formula, system, theory, remark, QTAIM charge of the Ta atom with the defect in the 0 charge state [e]
yttrium aluminum garnet (YAG), Taᵢ, r²SCAN, this charge state isn't settled, 0.44